We ran PET-OMAD-S (machine-learned potential) on hexagonal Ba3Sr3As4P2 [P-62m] and found that its C44 is 25.60 GPa, its Poisson's ratio (Voigt–Reuss–Hill average) is 0.280, its longitudinal wave velocity of the polycrystalline aggregate is 3.832 km s⁻¹, its S-wave velocity of the polycrystalline material is 2.118 km s⁻¹ and its θD^el is 222.6 K.